First-principles data

| Compound | Symmetry | Case | experiment | Functional | Remark | Result |
|---|---|---|---|---|---|---|
| orthorhombic Hf₂NZn | #63 | - | - | r2SCAN | - | elongation of the Wulff shape 1.02; Wulff shape flatness 1.13; area fraction of the dominant facet family in the Wulff shape 29 %; weighted surface energy of the Wulff shape 1.86 J/m^2; nanoparticle formation energy (size 5 nm) -0.869 eV/atom; sphericity (Wulff construction) 0.93 |
| orthorhombic CoGeHf | #62 | (112) slab | - | r2SCAN | - | specific surface energy 2.05 J/m^2 |
| tetragonal LaPt₂Si₂ | #129 | (113) slab | - | r2SCAN | - | specific surface energy 1.37 J/m^2 |
| orthorhombic F₈K₂Re | #62 | - | density = 4.35 g/cm³ | r2SCAN+rVV10 | - | theoretical density 4.58 g/cc; energy above the lowest-energy combination of other phases -94 meV per atom; cohesive energy per atom 4.31 eV/atom |
| monoclinic Dy₂S₆Sc₃ | #12 | - | - | r2SCAN | - | E_form -2.28 eV/atom |
| rhombohedral AlSe | #166 | (0001) slab | - | band alignment in G0W0 (on r2SCAN's bands) | - | E_vac − E_VBM at the G0W0 level 6.29 eV; depth of the G0W0 quasiparticle conduction band edge below the vacuum level 3.99 eV; G0W0 valence band offset (hole barrier) from GaAs at the most stable surface 0.56 eV; limiting energy barrier from GaAs calculated with one-shot GW 0.17 eV; electron injection barrier from GaAs at the most stable face (G0W0) 0.17 eV |
| Y2Ir2Ga | Immm | neutral Ga vacancy, Ga-rich | - | r2SCAN | - | E_form 2.48 eV |
| GaAlSb2 | P-4m2 | interstitial Be | - | the study of a defect (r2SCAN+rVV10, against HSE06's band edges) | - | defect formation energy at mid-gap under the most favorable growth conditions 2.60 eV; interstitial E_f at EF = Eg/2 (elemental chemical potential) 2.60 eV |
| tetragonal HfN₅Tm₄ | #87 | (310) slab | - | r2SCAN | - | specific surface energy 1.39 J/m^2 |
| pyrochlore O₇V₂Y₂ | - | - | - | r2SCAN | - | mean atomic volume 11.3 Å³/atom |
| TiNbTc2 | Fm-3m | (211) surface | - | r2SCAN+rVV10 | - | work function 4.02 eV |
| Nd2CuO4-type La₂O₄Pd | - | (103) slab | - | r2SCAN | on (103), next to Pd | r2SCAN H₂* dissociation barrier 0.28 eV |
| monoclinic SeSi | #12 | - | - | HSE06 | - | theoretical minimum direct energy gap 0.66 eV |
| TaNbC | P3m1 | - | - | revTPSS | - | mean atomic volume 13.8 Å³/atom |
| FeIr5 | Cmmm | neutral Fe vacancy | - | r2SCAN | - | change in total supercell magnetisation on introducing a vacancy 3.13 μB |
| Ir2ZnSi | P4/mmm | (102) surface | - | r2SCAN | on (102), O next to Si, H to Ir | r2SCAN H₂O* dissociation barrier 0.55 eV; kinetic barrier to dissociative adsorption of H₂O gas with the r2SCAN meta-GGA 0.17 eV; final-state energy for H₂O dissociation onto adjacent sites (r2SCAN) -1.16 eV; ETS for H₂O dissociation in r2SCAN 0.174 eV |
| hexagonal BPt₂Y | #180 | (202̄3) slab | - | r2SCAN | - | specific surface energy 1.96 J/m^2 |
| CsI3 | Pnma | (110) surface | - | r2SCAN+rVV10 | - | specific surface energy 0.19 J/m^2 |
| orthorhombic Si₃Ta₂V₃ | #72 | (321) slab | - | r2SCAN | - | specific surface energy 2.60 J/m^2 |
| tetragonal Co₄Cr | #87 | (120) slab | - | r2SCAN | - | specific surface energy 2.49 J/m^2 |
| trigonal Al₃Ge₂O₁₄SbSr₃ | #150 | - | - | r2SCAN | - | elastic shear modulus 52 GPa; modulus of elasticity in tension 134 GPa |
| pyrite-type GeN₂ | - | Mg at the Ge position (Mg_{Ge}) | - | r2SCAN, against HSE06's band edges | - | depth ΔE of the deepest defect level from the closer of Ec and Ev 0.25 eV |
| cubic GeNi₂O₄ | #227 | - | - | r2SCAN+U+rVV10 | - | average linear thermal expansivity at T = 300 K from a full QHA calculation with r2SCAN+U 5.8 ×10⁻⁶ K⁻¹; degree of cancellation of the positive thermal expansivity contribution by negative-γ phonon modes at T = 300 K (Hubbard-corrected r2SCAN) 0.00 % |
| LaInTeO6 | P-31c | - | - | r2SCAN | - | mean atomic volume 14.4 Å³/atom |
| orthorhombic Gd₂O₅Zr | #62 | - | - | r2SCAN | - | bulk elastic modulus 157 GPa |
| M-fergusonite NbO₄Pr | - | - | - | r2SCAN+rVV10 | - | theoretical density 6.10 g/cc; energy above the lowest-energy combination of other phases -98 meV per atom |
| tetragonal ordered Hg₀.₅Cd₀.₂₅Zn₀.₂₅S | #121 | - | - | r2SCAN+rVV10 | - | theoretical minimum direct energy gap 0.75 eV |
| monoclinic C₃Hf₈N₂ | #12 | - | - | r2SCAN | - | theoretical density 12.86 g/cc; energy above the lowest-energy combination of other phases 19 meV per atom; cohesive energy per atom 7.56 eV/atom; density of states at the Fermi energy 0.37 per eV per atom |
| tetragonal AgCdGaTe₃ | #122 | - | - | HSE06+D3 | - | theoretical band gap 1.33 eV |
| Bi2GeTe4 | R-3m | - | - | r2SCAN+rVV10 | - | exfoliation energy per unit area 19.1 meV/Å^2; exfoliation energy without dispersion correction 4.35 meV/Å^2 |
| cubic Bi₄La₃Pd₈ | #225 | - | - | r2SCAN | - | magnetic moment 0.00 μ_B/atom |
| monoclinic NaO₅SiTa | #15 | (001) slab | - | r2SCAN | - | specific surface energy 1.28 J/m^2 |